First-principles data

the gas-phase ion-pair formation e⁻ + SiH3(StBu) → SiH2(StBu)⁺ + H⁻ + e⁻ was studied in CCSD(T)//ωB97X-D3(BJ) (remark: not checked against measurements), where its thermochemical threshold energy at 0 K equals 9.74 eV.
One impact of a neutral 35 eV Ar atom on rearranged amorphous Si3N4 with NH2 and NH groups (incident along the normal, aimed at a point 0.1 Å from the middle of the widest gap between the top atoms, on a line that passes 1.87 Å from H 2.1 Å below the top and 0.54 Å from N 3.1 Å below the top, slab at 0 K, at the moment of the greatest force on the projectile) was studied in r²SCAN+rVV10 on r²SCAN geometries (remark: not checked against measurements; one trajectory, not a mean; a learned potential made the glass), where its potential energy (relative to the slab at rest and the projectile far away) equals 12.05 eV.
Within r²SCAN molecular dynamics, one impact of a neutral 25 eV F atom on bare W(110) surface (incidence ⊥ surface, top-layer W 0.87 Å off the incident axis, another W 0.84 Å off it at depth 2.1 Å, slab T = 0 K, depth from the top host atom (+ below, − above)) (remark: one trajectory, not a mean) is found to have a depth of the projectile (at 21.4 fs) of -0.69 Å, a depth of the projectile (at 26.1 fs) of -0.82 Å, a depth of the projectile (at 34.9 fs) of -1.57 Å, a depth of the projectile (at 39.1 fs) of -1.98 Å, a depth of the projectile (at 43.3 fs) of -2.36 Å and a depth of the projectile (at 52.1 fs) of -3.10 Å.
Within HSE06 on r²SCAN geometries, a Ga atom (bonded to 4 O; 3.73 Å from the defect) at interstitial H (charge +1; as a hydroxyl; nearest metals Zn at 2.2 Å, Zn at 2.3 Å, In at 2.7 Å, In at 2.7 Å and In at 2.8 Å) in a-InGaZnO (In:Ga:Zn = 4:1:1) (remark: such values missed their lab check; a learned potential made the glass; includes a lasting rearrangement of the glass) is found to have a quadrupole coupling C_Q of ⁷¹Ga of -16.1 MHz.
A Zn atom (neighbours O at 1.81, 1.85 and 1.97 Å; nearest metal Ga at 2.89 Å; 2.44 Å from the defect) at an O vacancy (charge +2; the missing O was bonded to 2 In and 2 Zn; nearest metals In at 2.4 Å, Zn at 2.4 Å, Zn at 2.5 Å, In at 2.7 Å and Ga at 3.4 Å) in low-density amorphous structure of InGaZnO4 at 5.24 grams per cubic centimetre was studied in r²SCAN (remark: not checked against measurements; a learned potential made the glass; without the cell's charged background, about 0.2 eV higher per unit of positive charge; with the core hole its sign may differ), where its initial-state Zn 1s binding-energy shift (relative to its element's mean in the defect-free film) equals 1.03 eV and its initial-state Zn 1s binding-energy shift (relative to the same atom without the defect) equals 1.07 eV.
Within transition-state theory on rev-vdW-DF2//r²SCAN+rVV10, MoOCl4 adsorbed on a full inhibitor layer of bis(dimethylamino)dimethylsilane (bound by SiMe2(NMe2)2 → SiC6H17N2* + ½ H2; 2.0 per nm²), less one molecule per cell, on bare Mo(110) (1.54 nm² cell, gas at 10 Pa) (remark: not checked against measurements; with estimated vibrations) is found to have a log10 of the equilibrium fractional coverage by the intact molecule, ignoring reactions (400 °C) of 0.0.
A C atom (bonded to N and 2 C) of intact adsorbed aniline on hydroxylated wurtzite ZnO(0001) (5.6 bridging OH/nm²) (surface coverage 0.92 nm⁻²) was studied in PBEsol ΔSCF on r²SCAN+rVV10 geometries (remark: the slab has an unscreened polarization field; the slab's own field lowers the top's lines by roughly 0.2 eV against the substrate's; a bond of the surface opens), where its core-level C 1s binding energy (from the vacuum level of the adsorbate-free surface, calibrated to one measured line) equals 289.71 eV.
the anatase polymorph of TiO2 with substitution of 2 Ti by Y and 2 O by Cl in every 8 formula units (minimum-energy configuration among those examined, no residual stress, sp. gr. P-1, anatase parent-cell axes (a ≤ b)) was studied in PBEsol on r²SCAN+rVV10 geometries (remark: not checked against measurements; functionals give different forms of the anatase cell), where its mean Born effective charge of O along a equals -3.00 e, its mean Born effective charge of O along b equals -2.43 e, its mean Born effective charge of O along c equals -2.48 e, its mean Born effective charge of Cl along a equals -0.83 e, its mean Born effective charge of Cl along b equals -1.80 e and its mean Born effective charge of Cl along c equals -1.20 e.
Within r²SCAN, oxygen vacancy near the Si2N2O/Si(001) interface (interface 2, depth 1.8 Å into a-Si2N2O, 2 silicon neighbors) (remark: one site in one model; a lower state of another sort isn't counted; the same calculation in HSE06 missed its lab check) is found to have an effective correlation energy U (charge +1) of 0.71 eV.
Within scalar-relativistic MP2, an isolated pair of neutral K and Rh atoms (lowest electronic state found, relative to the separate atoms) (remark: not checked against measurements; less sure, as one determinant describes the pair poorly) is found to have an interaction energy (0.3 Å apart) of 6006.6 eV and an interaction energy (2.2 Å apart) of -0.492 eV.
thiophene adsorbed on bare cubic TaN(100), distorted (adsorbed without dissociation, 0.65/nm²) was studied in r²SCAN+rVV10 (remark: the thin slab distorts; the surface is metastable, as it has a lower form), where its deformation energy of the surface equals 0.90 eV, its deformation energy of the adsorbate equals 2.54 eV, its interaction energy of the deformed adsorbate and surface equals -6.15 eV and its nonlocal dispersion term of the adsorption energy equals -0.60 eV.
wurtzite GaN co-doped with Zn (6.25% of cation sites) and Mo (2.08% of cation sites) (cell and ions relaxed to zero stress, single Ga44Zn3MoN48 SQS cell) was studied in r²SCAN+rVV10 (remark: not checked against measurements), where its longitudinal sound speed along c at open circuit equals 7.88 km/s.
Arsenic replacing molybdenum (As_Mo) in 2H-molybdenum diselenide (P6_3/mmc) was studied in r²SCAN+rVV10 with HSE06 band edges (remark: not converged with the cell's size; a charge may not be stable; this method missed its lab check), where its transition level above valence band (+1/0) equals 0.09 eV and its transition level below conduction band (+1/0) equals 1.31 eV.
the reaction of Si(OH)3(OAl(OH)2(H2O)) with HBr in water to yield Si(OH)4 and AlBr(OH)2(H2O) (1 mol dm⁻³ in pure water, undissociated forms, no explicit solvent) was studied in DLPNO-CCSD(T)/CBS//B3LYP-D4 plus ωB97M-V/SMD solvation (remark: checked against only a few measurements), where its Gibbs energy of reaction at 25 °C equals -19.5 kJ/mol.
A Ga atom (neighbours O at 1.87, 1.88 and 1.88 Å; nearest metal Ga at 3.12 Å; 1.55 Å from the defect) with the most spin in its sphere at an O vacancy (charge +1; the missing O was bonded to 3 Ga; nearest metals Ga at 1.5 Å, Ga at 2.4 Å, Ga at 2.7 Å, Ga at 2.8 Å and Ga at 3.1 Å) in amorphous In-Ga-O with In:Ga = 1:5 was studied in LAK on r²SCAN geometries (remark: a learned potential made the glass; it may ionize in a larger cell; this form is never the stable one in HSE06), where its net s spin on the atom (in its PAW sphere) equals 0.181 electrons, its net p spin on the atom (in its PAW sphere) equals 0.102 electrons and its net d spin on the atom (in its PAW sphere) equals -0.002 electrons.
Ag_5 supported on non-terminated Ge(100) with a p(2×2) buckled-dimer structure (not reacted with the substrate) was studied in GGA-PBEsol (remark: the same calculation in r2SCAN+rVV10 missed its lab check; may include a change of the surface itself; an atom lies within the surface), where its energy of the heaped or upright form less the flat-lying form equals 0.70 eV.
a substrate-free HfO2 film with a thickness of 6 cation layers, cut parallel to the (001) plane of the polar Pca21 crystal (polar c axis, 1 HCl adsorbed on each surface per 26 Å² cell, surfaces labeled by the as-cut polarization) was studied in PBEsol on r²SCAN+rVV10 geometries (remark: not checked against measurements), where its energy of the crystal that it was cut from relative to the bulk monoclinic (P21/c) phase equals 60.0 meV per cation.
the gas-phase reaction Si(GeH3)(OMe)3 → Si(OMe)3 + GeH3 was studied in ωB97M(2)//PBE0-D3(BJ), where its bond dissociation enthalpy at 298 K equals 325.3 kJ/mol.
Within r²SCAN+rVV10, polar o-Hf0.5Zr0.5O2 co-doped on the cation sublattice with Ga (12.5%) and Ta (12.5%) (cell and ions relaxed to zero stress, single Hf12Zr12Ga4Ta4O64 SQS cell, single-domain state, 1 along the long axis, 3 along P measured from the fluorite phase) (remark: not checked against measurements; functionals disagree widely) is found to have a piezoelectric constant d33,f of a clamped film (along c) of -5.67 pm/V.
The band of the Hf-O stretch of OH bonded to Hf (the lower in wavenumber of 2 such; one mode per cell) at the reacting site after the step Hf-O-H* + SiCl4 → Hf-O-SiCl3* + HCl (earlier: HfCl4 binds at O-H and loses Cl as HCl, then H2O replaces the grafted group's Cl with OH, releasing HCl (three times)) on hydroxylated α-cristobalite SiO2(101) (single silanols, 4.9 OH/nm²) (simulation cell of 1.6 nm²) was studied in r²SCAN+rVV10 (remark: not checked against measurements; the product may have lower forms), where its infrared intensity (per cell, field normal to the surface) equals 0.7 km/mol.
A Ga atom (bonded to 4 O; 3.05 Å from the defect) at an O vacancy (charge 0; the missing O was bonded to 1 Ga and 3 Zn; nearest metals Zn at 2.1 Å, Zn at 2.1 Å, Zn at 2.5 Å, Ga at 2.6 Å and Ga at 3.1 Å) in a-InGaZnO (In:Ga:Zn = 1:3:6) was studied in r²SCAN (remark: not checked against measurements; a learned potential made the glass; with the core hole its sign may differ), where its initial-state Ga 1s binding-energy shift (relative to its element's mean in the defect-free film) equals -0.07 eV and its initial-state Ga 1s binding-energy shift (relative to the same atom without the defect) equals -0.35 eV.
the Sc–Ga pair (neutral atoms, isolated) (lowest-energy electronic solution found, interaction potential in units of the bare nucleus–nucleus Coulomb energy) was studied in scalar-relativistic r²SCAN (remark: not checked against measurements), where its screening function (0.2 Å apart) equals 0.253, its screening function (0.25 Å apart) equals 0.192, its screening function (0.3 Å apart) equals 0.149, its screening function (0.35 Å apart) equals 0.119, its screening function (0.4 Å apart) equals 0.0971 and its screening function (0.45 Å apart) equals 0.0789.
Si substituting for Al at the Σ7 (321)[-111] symmetric tilt grain boundary in CsCl-type NiAl (substituting for Al 0.6 Å from the boundary plane, one solute atom per 0.92 nm²) was studied in r²SCAN (remark: not checked against measurements), where its segregation energy from a substitutional site in bulk NiAl (negative if bound) equals -0.30 eV.
A C atom (bonded to 3 H and Al; one of 2 alike) of intact adsorbed AlMe2(OiPr) on pristine TiN (100) facet (surface coverage 0.86 nm⁻²) was studied in r²SCAN on r²SCAN+rVV10 geometries (remark: the hole is probably overscreened in this small cell), where its Bader charge of C (with the core hole, counting its charge) equals -1.39 e and its adsorbate's gain of Bader electrons with the core hole (which overstates the charge transfer) equals 0.44.